Q: What does r2SCAN give for hexagonal CaSc2Zn6 [P6/mmm, No. 191]?
A: The reflectance (450 nm) is 39 %, the reflectance (550 nm) is 55 %, the reflectance (633 nm) is 61 % and the reflectance (650 nm) is 63 %.